| Crystal | System | Theory | Remark | Residual outward E_trans of escaped SiCl (est., E_recoil = 9.819 eV) [eV] |
|---|---|---|---|---|
| Si(111), with one Cl on each top Si atom | recoil ejection of SiCl from the surface, kick 25° from the outward normal at a random open azimuth to the group SiCl as a whole, which has 3 Si-Si bonds to the surface and whose Si lies 2.06 Å below the highest atom, 1.15 nm² cell at 0 K | r2SCAN molecular dynamics | not checked against measurements | 0.36 |